First-principles data

1. HgAlBr4 [P-1]: r2SCAN+rVV10 calculated direct gap Eg,dir 2.776 eV
2. α-selenium(IV) oxide, under uniaxial strain of -2.4% in the [100] direction: r2SCAN+D3(BJ) onset of the high-absorption region (α ≥ 10/μm) 4.382 eV, reflectance at 589 nm 13.37 %, refractive index n (λ = 589 nm) 2.153, absorption index k at 589 nm 0.000, refractive index n (λ = 193 nm) 1.968, absorption index k at 193 nm 1.241 [measured: unstrained SeO2 (P42/mbc): refractive index = 1.76 (at 589 nm)]
3. Al₃W₃Mo₂ [Cmm2]: r²SCAN ρ 11.02 g/cm3, mean NN distance 2.682 angstrom, a-axis lattice constant 3.203 angstrom, b-axis length 4.428 angstrom, cell length c 17.52 angstrom, mean first-shell distance at the Al site 2.865 angstrom
4. Cs₂PbF₂Br₄ [I4/mmm], cell parameters taken from Cs₂PbF₂Cl₄: SCAN (remark: doubtful) directionally averaged hole effective mass (harmonic mean) 0.932 m_e
5. K2BaIrO5 [Immm], +0.5% biaxial strain in the (001) plane: r²SCAN cell volume per atom 16.0 Å3/atom
6. VNi7 [Fm-3m], +2% biaxial strain in the (001) plane: LDA density of states within about 0.2 eV of the Fermi energy 1.335 states/eV per atom, spin polarization around the Fermi energy -21.81 %, maximum site-projected spin moment 0.337 Bohr magnetons
7. Ca2Au2AsSb [P3m1]: N12-SX density of states within about 0.2 eV of the Fermi energy 0.048 states/eV per atom
8. Ti₃Si [Cmcm]: BEEF-vdW (remark: doubtful: it includes the strain energy of another functional's geometry) ΔEf -0.47 eV/atom
9. SrO2 [Pnma], +1.6% biaxial strain in the (001) plane: GGA-PBEsol median optical excitation energy 9.588 eV, strain energy Es 2.234 meV/atom, half-trace of the in-plane stress tensor (compression negative) 1.419 GPa
10. AgIn2BiSe2 [I-4m2]: r2SCAN+SOC cell volume per atom 31.5 Å3/atom
11. MnCu4Al5 [P4/mmm], on the lattice of MnCu4Zn5: rSCAN (remark: doubtful) spin polarization around the Fermi energy -8.22 %
12. germanium(IV) sulfide (GeS₂) [P4₂/nmc], under uniaxial strain of +2% in the [001] direction: LDA calculated direct gap Eg,dir 1.307 eV
13. CoRu₂Ni₃GeSi₅ [P4mm]: r²SCAN ΔEf -0.34 eV/atom
14. In₅GaP₃As₃ [Cm]: MACE-MPA-0 (machine-learned potential) G_Hill 26.13 GPa, Hill-averaged Young's modulus 68.73 GPa, νH 0.315, empirically estimated Vickers hardness 3.946 GPa, longitudinal wave speed cL in a polycrystal 4.442 km s⁻¹, S-wave velocity of the polycrystalline material 2.308 km s⁻¹
15. TiNi₄Cu₅ [P4/mmm], cell parameters taken from TiNi₄Al₅: GGA-PBEsol (remark: doubtful) magnetization M 0.01 μ_B/atom
16. Ti₂WAl₂ [C2/m], (001) in-plane biaxial strain of -1.2%: HSE calculated energy gap 0.00 eV